{"compound": "orthorhombic ZrRhNiCu", "space_group": "Pmmm", "system": "ε_[001] = +4.5%, uniaxial", "method": "GGA-PBEsol", "average volume per atom [A^3/atom]": 14.0}
{"compound": "YAgAu2", "space_group": "P4/mmm", "method": "r²SCAN", "average volume per atom [A^3/atom]": 20.4}
{"compound": "monoclinic ordered GeS₁.₅Se₀.₅", "space_group": "Pm", "method": "rVV10", "average volume per atom [A^3/atom]": 21.3}
{"compound": "CsKMg2As2", "space_group": "P4mm", "method": "vdW-DF2", "average volume per atom [A^3/atom]": 31.6}
{"compound": "tetragonal Ti₂Hg", "space_group": "I4/mmm", "method": "OFR2", "average volume per atom [A^3/atom]": 17.8}
{"compound": "trigonal Sr₃Ag₂Cd₂P₄", "space_group": "P-3m1", "method": "HSE", "average volume per atom [A^3/atom]": 23.7}
{"compound": "orthorhombic ordered Mg₀.₆Zn₀.₂Cd₀.₂", "space_group": "Imm2", "system": "pressure: 0.5 GPa", "method": "rMS-RPBEl", "average volume per atom [A^3/atom]": 21.2}
{"compound": "tetragonal ordered Mg₀.₆Zn₀.₄Se", "space_group": "I-4m2", "method": "PBEsol+D3", "average volume per atom [A^3/atom]": 24.4}
{"compound": "tetragonal nickel digermanide (NiGe₂)", "space_group": "I4/mcm", "method": "MS1", "average volume per atom [A^3/atom]": 14.1}
{"compound": "Sc2SnS4", "space_group": "R-3m", "method": "rVV10", "average volume per atom [A^3/atom]": 25.1}
{"compound": "tetragonal La₂AsN", "space_group": "P4/mmm", "method": "r²SCAN", "average volume per atom [A^3/atom]": 24.7}
{"compound": "Pt3Se2", "space_group": "R32", "method": "N12", "average volume per atom [A^3/atom]": 18.6}
{"compound": "Zr4Al", "space_group": "I4/m", "method": "r²SCAN+D3(BJ)", "average volume per atom [A^3/atom]": 21.3}
{"compound": "2H-Si₀.₅Ge₀.₅", "system": "(0001) biaxial strain, ε = -2.4%", "method": "r²SCAN", "average volume per atom [A^3/atom]": 20.4}
{"compound": "CaY2Te3", "space_group": "P-3m1", "method": "vdW-DF-C09", "average volume per atom [A^3/atom]": 29.0}
{"compound": "orthorhombic Ga₄PAsSb₂", "space_group": "Pmm2", "system": "ε_[010] = -0.75%, uniaxial", "method": "GGA-PBEsol", "average volume per atom [A^3/atom]": 24.7}